Calculated properties

Formula	Space group	Case	Functional	Calculated Eg [eV]	measured
Zn3TeS2	I2_12_12_1, no. 24	+3% equibiaxial strain in (001)	HISS	2.16	-
Ni2In-type calcium difluoride	P6_3/mmc, no. 194	-	sX-LDA	8.37	CaF2 (Fm-3m): band gap 11.8 eV (indirect)
SrSc2SnO6	R3	at 4 GPa	DFT-r2SCAN	3.98	-
MgZnTe2	P-4m2, no. 115	-	AM05	1.67	-
BeS	R-3m	-	LDA (VWN)	3.17	BeS (F-43m): band gap 5.5 eV
Sn3BiSbSe6	P312	-	HSEsol+SOC	0.00	-
Ga3VO7	R3m, no. 160	+2% equibiaxial strain in (11-20)	sX-LDA	4.95	-
LaThN2I	P2_1/m, no. 11	at 2 gigapascals	r²SCANh	3.01	-
Na2HgS2	I4/mmm, no. 139	-	r²SCANh	2.56	-
YBiSbInO6	R3	at 2 GPa	GW (G0W0@HSE06)	4.44	-
TiNbPt6	P4/mmm, no. 123	using the TiNbRu6 cell parameters	DFT-HSE06	0.00	-
TiRu4Al3	I4/mmm	-	HSEsol	0.00	-
ZrSc7Sb4	I-42m, no. 121	-	DFT-r2SCAN	0.00	-
Ga2GeTe	I-42d	+3% biaxial strain in the (001) plane	CAM-B3LYP	2.69	-
TaIr2Au	Immm, no. 71	-	DFT-HSE06	0.00	-
LaCuS2	P3m1	-	optB86b-vdW	1.78	-
CoTeI	Pmmn	-	OFR2	0.00	-
zinc-blende SiGe	F-43m	+2.4% biaxial strain in the (110) plane, other dimensions held	DFT-HSE06	1.08	Si0.5Ge0.5 (alloy, amorphous): optical gap 1.45 eV (film, hydrogenated a-Si,Ge:H, about 50 at.% Ge, glow discharge, Tauc plot)
MgSnTeO6	P312, no. 149	-	DFT-HSE06	4.01	-
PbGe2Cl6	C2/m, no. 12	-	DD-r²SCANH	5.24	-
Hf2CN	I4_1/amd, no. 141	-	LAK	0.00	-
scandium oxysulphide (Sc2O2S)	P-3m1, no. 164	(0001) plane strained biaxially by +3%, remaining dimensions unchanged	DFT-PBEsol	1.95	-
lithium tetraiodozincate (Li2ZnI4)	Cmmm, no. 65	-	DFT-HSE06	2.90	-
hafnium(IV) silicate (HfSiO4)	P6_3mc, no. 186	-	DD-RSH-CAM	9.44	HfSiO4 (amorphous): band gap 6.0 eV